DFT results

orthorhombic PbO in Ibam by HSE06 hybrid DFT => calculated electronic band gap 2.97 eV; vs measured: PbO (tetragonal, P4/nmm): band gap 1.9 eV (indirect)
orthorhombic NaAgCO3 in Ibca by r2SCAN meta-GGA => magnetization M 0.00 μ_B/atom
TiV2O7 in Pa-3 by r2SCAN meta-GGA => crystallographic density Dx 2.77 g/cm3, energy above the convex hull of competing phases -18 meV per atom, cohesive energy Ec 6.14 eV atom⁻¹
CuNbF8 in P21 by HSE06 hybrid DFT => calculated electronic band gap 3.86 eV
(112)-oriented tetragonal SiS2 surface in I-42d by r2SCAN+rVV10 => surface energy σ 0.80 J m⁻²
orthorhombic BaSrCa4Ru8Si8 in Amm2 by r2SCAN, for its lowest face => specific surface energy 0.28 J m⁻², Φ 2.37 eV
tetragonal La11AgAl6B60 in P4/mmm by r2SCAN meta-GGA => crystallographic density Dx 4.63 g/cm3, energy above the convex hull of competing phases 26 meV per atom, cohesive energy Ec 6.20 eV atom⁻¹, DOS at the Fermi level 0.15 per eV per atom
orthorhombic YZr2Mo4Ge2Si2 in Immm by r2SCAN meta-GGA => average volume per atom 17.6 A^3/atom